- α-gallium oxide, point defect P$_{\mathrm{O}}$, with the pure elements as reservoirs: rev-vdW-DF2 with HSE06 band edges (remark: an unsure finite-size correction; not checked against measurements) formation energy (E$_{F}$ = E$_{g}$/2) 4.79 eV, lowest-formation-energy charge state at midgap 5 e
- cyclo-CH$_{2}$CH$_{2}$CH$_{2}$CH$_{2}$CH adsorption structure on Ti$_{5}$Si$_{3}$(0001) with Si/Ti surface termination: rev-vdW-DF2 (remark: this method missed its lab check; the program warned about an electronic state) ΔE$_{form}$ (ref. CH$_{4}$(g) and H$_{2}$(g)) 2.16 eV
- acidic Si–O hydrolysis (cluster: Si(OH)$_{3}$-OSiH$_{3}$, model for: SiO$_{2}$, etchant: aq. H$_{3}$O⁺), no further explicit waters, etchant at 1 mol/L, associative path: ωB97M-V/SMD//B3LYP-D4 (remark: this method missed its lab check; the change with temperature is unreliable; with so few waters the separated reactants lie too high, so the etchant seems too reactive) maximum Gibbs energy rise from the reactants or any minimum to a later transition state at 80 °C 82.6 kJ/mol, log10 of the reaction rate per bond in 1/s from the Eyring equation at 80 °C with 1 M etchant 0.6, maximum Gibbs energy rise from the reactants or any minimum to a later transition state at 160 °C 91.6 kJ/mol, log10 of the reaction rate per bond in 1/s from the Eyring equation at 160 °C with 1 M etchant 1.9
- bimolecular gas-phase addition step SiH$_{4}$ + WOCl$_{4}$ → WH(SiH$_{3}$O)Cl$_{4}$: transition-state theory with Eckart tunneling on ωB97M-V//ωB97X-D3(BJ) (remark: not checked against measurements; may be far slower at low pressure) log₁₀[k$_{∞}$(100 °C)/(cm³ molec⁻¹ s⁻¹)] -28.1, log₁₀[k$_{∞}$(200 °C)/(cm³ molec⁻¹ s⁻¹)] -24.9, log₁₀[k$_{∞}$(300 °C)/(cm³ molec⁻¹ s⁻¹)] -22.9, log₁₀[k$_{∞}$(400 °C)/(cm³ molec⁻¹ s⁻¹)] -21.4
- alpha-alumina (space group R$\bar{3}$c), C$_{\mathrm{Al}}$–H$_{\mathrm{i}}$ center, charge +2, atom: C with 3 O at 1.29 Å, part of the defect: r2SCAN ΔSCF (remark: such values missed their lab check; less sure, as charge may have moved towards the hole) C 1s binding energy minus that of carbon substituting for aluminum in charge state +1 0.37 eV, final-state relaxation contribution to the C 1s BE shift (reference: C on the Al sublattice at charge +1) 0.15 eV
- gas-phase dissociative ionization e⁻ + HfMe2 → HfMe + CH3⁺ + 2 e⁻: PBE0-D3(BJ)//ωB97X-D3(BJ) (remark: not checked against measurements; the spin-orbit correction may lower a closed shell slightly too much) 0 K thermochemical limit for the reaction 13.05 eV
- gallium phosphide (GaP) (space group F$\bar{4}$3m), substitutional Ti on the Ga site at the (111) intrinsic stacking fault, charge +1: PBEsol on rescaled r2SCAN geometries (VASP) (remark: not checked against measurements; uncertain by about 0.005 eV from the potential step across the fault) dopant segregation energy at the site closest to the fault plane, taken from the side of the polar fault with the lower dopant energy, negative values meaning segregation is favored -0.083 eV
- an adlayer of atomic Al on W(110), 1.14 nm² cell: optB88-vdW//rev-vdW-DF2 (remark: not checked against measurements; lies above a mixture of thinner and denser layers in rev-vdW-DF2) average formation energy per adsorbate with respect to solid Al, 3.5 adsorbates/nm² -0.88 eV, average formation energy per adsorbate with respect to solid Al, 5.3 adsorbates/nm² -0.90 eV, average formation energy per adsorbate with respect to solid Al, 7.0 adsorbates/nm² -0.92 eV
- isolated B⁰–Rh⁰ atom pair, lowest electronic state found, spin-unrestricted: scalar-relativistic MP2 (remark: unlike r2SCAN's) number of excess majority-spin electrons at a distance of 0.2 Å 0.00, number of excess majority-spin electrons at a distance of 0.8 Å 2
- amorphous ternary oxide containing indium and gallium in a mole ratio of 1 to 2, O atom (bonded to 3 Ga; 2.46 Å from the defect) at an O vacancy (charge 0; the missing O was bonded to 2 In and 2 Ga; nearest metals Ga at 1.8 Å, In at 1.8 Å, Ga at 2.2 Å, In at 2.8 Å and Ga at 3.5 Å): LAK on r2SCAN geometries (remark: such values missed their lab check; a learned potential made the glass; includes a lasting rearrangement of the glass) NQCC C_Q for ¹⁷O 3.15 MHz
- amorphous ternary oxide containing indium and gallium in a mole ratio of 3 to 1, O atom (of a hydroxyl; neighbours Ga at 2.12 Å (which has 5 O), In at 2.23 Å (5 O), In at 2.25 Å (5 O); H at 0.989 Å; 0.99 Å from the defect) at interstitial H (charge +1; as a hydroxyl; nearest metals In at 2.4 Å, Ga at 2.6 Å, In at 2.7 Å, In at 2.9 Å and Ga at 3.2 Å): HSE06 on r2SCAN geometries (remark: such values missed their lab check; a learned potential made the glass) NQCC C_Q for ¹⁷O -4.17 MHz, EFG asymmetry parameter η 0.44
- an O vacancy in amorphous Ga-Zn oxide (Ga:Zn = 5:1), 174-atom sample no. 1: HSE06 + transition-state theory with r2SCAN prefactors (remark: a learned potential made the glass; not checked against measurements; corrected for the glass's own relaxation; a lower path may be missing) log10(D [cm²/s]) (q = +2, T = 100 °C) -27.6, log10(D [cm²/s]) (q = +2, T = 200 °C) -22.1, log10(D [cm²/s]) (q = +2, T = 300 °C) -18.5, log10(D [cm²/s]) (q = +2, T = 400 °C) -16.1
- unsupported (111) nanosheet comprising 5 cationic layers of orthorhombic Pca21-Hf$_{0.5}$Zr$_{0.5}$O$_{2}$, polar axis c, Hf and Zr in alternate planes, bare: one-shot HSE06 on r2SCAN+rVV10 orbitals and geometries (remark: not checked against measurements) bulk energy difference ΔE, parent phase minus monoclinic (P21/c) phase 66.1 meV per cation
- amorphous Si$_{3}$N$_{4}$ film surface with NH$_{2}$ and NH site densities of 4.3 and 4.3 nm⁻², respectively, reaction N-H* + HfCl4 → N-HfCl3* + HCl at a full inhibitor layer of HCOOH (bound by HCOOH + NH2* → CHO2* + NH3; 4.3 per nm²), 1.16 nm² cell: rev-vdW-DF2//r2SCAN+rVV10 (remark: not checked against measurements; its edge-sharing tetrahedra may be unusually reactive; one patch of a glass that a learned potential made; the slab has a lower form) E$_{TS}$ relative to the separated reactants 0.37 eV, E$_{a}$ from the adsorbed state 1.73 eV, transition-state energy difference between the inhibited and uninhibited surfaces (inhibited − uninhibited, each at its best site) 1.44 eV, reaction energy to the fully separated products, referenced to the separated reactants 0.27 eV
- MnP-structure NiSi(010) / 7-plane N-terminated rock-salt TaN(111) / MnP-structure NiSi(010), listed from the bottom up, matched at 3:10:3 surface cells, strained by up to 2.3%, each crystal's close-packed rows turned from the last one's by 7° then 7°: PBEsol + Landauer transport (remark: the same calculation in r2SCAN missed its lab check on sharp joins of pure metals; an idealized interface; a layer is distorted or partly rebuilt) RA product 6.74 fΩ m², average electron reflection coefficient 79.2 %, Landauer–Büttiker conductance per unit area 0.1175 ×10¹⁵ S/m²
- clean monoclinic HfO$_{2}$($\bar{1}$11) surface, surface Hf atom (bonded to 6 O, and to O of the adsorbate; 1.0 Å below the adsorbate-free surface's top heavy atom; one of 2 alike) beside intact adsorbed acetylacetone (enol), coverage 0.76 per nm²: r2SCAN ΔSCF on r2SCAN+rVV10 geometries (remark: its lab check passed, but had no case like this; its calibration, in a metal, may not carry over; at best metastable, as a reacted form is lower; less sure for a transition metal in a compound) E$_{B}$(Hf 4f7/2) (adsorbate-free surface E$_{vac}$ = 0, calibrated to one experimental line) 21.63 eV